First-principles data

compound & system & functional & remark & result \\
\hline
clean (111) facet of Cu & reaction BuSH → SH* + C4H9* (BuSH = butanethiol), 0.88 nm² supercell & rev-vdW-DF2//r²SCAN+rVV10 & r2SCAN+rVV10 missed its lab check on barriers & activation barrier from the adsorbed state 1.09 eV; E$_{TS}$ − E(separated reactants) 0.18 eV \\
clean (001) facet of m-HfO$_{2}$ & etch step CF3I(g) → CF3 (on 1 O) + I (on 2 Hf) (CF3I breaking its C-I bond), 1.06 nm² surface cell & r²SCAN+rVV10 & not checked against measurements; the surface is metastable, as it has a lower form & activation energy from the adsorbed state 1.61 eV; transition-state energy vs. reactants at infinite separation 0.82 eV; E$_{b}$,rev 3.99 eV; effective barrier, defined as the largest rise from any state to a later state 1.61 eV \\
amorphous Si$_{3}$N$_{4}$ surface with 4.3 NH$_{2}$ nm⁻² and 4.3 NH nm⁻² & reaction Ru(dmbd)(CO)3 → RuC9H10O3(NH2)* (in which the surface's Si-N bond parts, with what it took from the surface in brackets; Ru(dmbd)(CO)3 = tricarbonyl(2,3-dimethylbutadiene)ruthenium), 1.16 nm² supercell & ωB97M-V//r²SCAN+rVV10 & r2SCAN+rVV10 missed its lab check on barriers; its edge-sharing tetrahedra may be unusually reactive; one patch of a glass that a learned potential made; the slab has a lower form & activation barrier from the adsorbed state 1.91 eV; E$_{TS}$ − E(separated reactants) 1.07 eV \\
clean germanium-terminated silicon (001) surface, 2×1 & reaction Bi (second layer) + Ge (top layer) → Bi (top layer) + Ge (second layer) (direct exchange between the top two layers; the two bonded atoms swap places directly, with no adatom or vacancy to help), 2.36 nm² surface cell & HSE06-D3(BJ)//r²SCAN+rVV10 & not checked against measurements; its electronic state is in doubt & ΔE‡ 0.83 eV; energy barrier of the reverse step 1.91 eV \\
Cl-terminated Si(111) & reaction GeH4(g) + Cl* → H* + GeH3Cl(g) (exchange with a surface group; the two bonds swap partners) at a surface Si atom, 1.15 nm² surface cell & HSE06-D3(BJ)//r²SCAN+rVV10 with a CCSD(T) cluster correction & not checked against measurements & activation energy from the adsorbed state 2.43 eV; saddle-point energy relative to the separated reactants 2.25 eV; reverse activation energy from the adsorbed products 2.31 eV; overall reaction barrier, maximum energy rise from any state to a subsequent state, including product desorption 2.43 eV \\
a-SiO$_{2}$ with an OH site density of 4.1 sites/nm² & reaction O-H* + Ru(EtCp)(NC4H4) → O-Ru(EtCp)* + pyrrole (Ru(EtCp)(NC4H4) = (ethylcyclopentadienyl)(pyrrolyl)ruthenium), 1.45 nm² supercell & optB88-vdW//r²SCAN+rVV10 & r2SCAN+rVV10 missed its lab check on barriers; a lower path may exist; one patch of a glass that a learned potential made; the slab has a lower form & activation barrier from the adsorbed state 0.98 eV; E$_{TS}$ − E(separated reactants) -0.78 eV \\
carbon-doped oxide (SiCOH) with two CH3 for every three Si (amorphous Si$_{27}$C$_{18}$O$_{45}$H$_{54}$ model) & reaction Si-O + H2S → Si-SH + H-O of one molecule with one Si-O bond, at the bond giving the lowest saddle point located & rev-vdW-DF2 on r²SCAN+rVV10 geometries & barely checked against measurements; the glass is a bond-switching model; probably about 0.2 eV too low, to judge by coupled cluster on molecules & activation energy relative to the molecule's lowest-energy state next to the bond 1.66 eV \\
Si$_{0.5}$Ge$_{0.5}$(100)-(2×1) with one F per dimer atom & etch step (*Ge)SiF3 + HF(g) → *GeH + SiF4(g) (HF breaking the last Si-Ge back bond; once the site has reacted with 2 F2), initial Si site coordination: 3 F at 1.56/1.59/1.59 Å + 1 Ge at 2.36 Å, A$_{cell}$ = 1.22 nm² & RPBE//r²SCAN+rVV10 & r2SCAN+rVV10 missed its lab check on barriers; a higher saddle may lie on the way; one random arrangement of the alloy; other bonds change too; the saddle covers only a later part of the step & ΔE‡ relative to the initial state 2.18 eV; transition-state energy vs. reactants at infinite separation 0.79 eV \\
amorphous HfSiO4 & reaction Si-O + H2O → Si-OH + H-O of one molecule with one Si-O bond, at the bond with the lowest transition state found & r²SCAN on r²SCAN+rVV10 geometries & barely checked against measurements; a learned potential made the glass; probably about 0.2 eV too low, to judge by coupled cluster on molecules; the search is unsure in glasses with a metal; the attacked bond doesn't fully break; includes the molecule's move from another atom, where it may react more easily & activation energy relative to the molecule's lowest-energy state next to the bond 1.36 eV \\
clean (110) facet of Mo & reaction MoOCl4 → MoOCl4* (between the inhibitors) at a full inhibitor layer of butanal (bound by butanal → C4H7O* + ½ H2; 5.9 per nm²), less one molecule per cell,, 1.54 nm² supercell & optB88-vdW//r²SCAN+rVV10 & not checked against measurements; the adsorbed precursor is ionized, so this holds only at about one per cell; the top may be a constrained point on the way into the layer & activation barrier from the adsorbed state 0.74 eV \\
AlN(0001) with 3/4 ML NH$_{2}$ and 1/4 ML NH$_{3}$ on the top-layer Al atoms & reaction Ru(acac)2(CO)2 → Ru(acac)2(CO)* + CO (Ru(acac)2(CO)2 = bis(acetylacetonato)dicarbonylruthenium), 1.00 nm² supercell & HSE06-D3(BJ)//r²SCAN+rVV10 & r2SCAN+rVV10 missed its lab check on barriers; crowded by its periodic images; the polar slab has an unscreened field & activation barrier from the adsorbed state 1.85 eV \\
hydroxylated α-Al$_{2}$O$_{3}$ substrate, (0001) face, bridging OH site density 15.3 nm⁻² & reaction O-H* + (O)2AlEt* → (O)3Al* + C2H6 (later ligand exchange; following O-H* + AlEt3 → O-AlEt2* + C2H6 and then O-H* + O-AlEt2* → (O)2AlEt* + C2H6; the grafted Al is bonded to one Al, two O and one OH of the surface), 1.37 nm² surface cell & RPBE//r²SCAN+rVV10 & r2SCAN+rVV10 missed its lab check on barriers & ΔE‡ 2.16 eV \\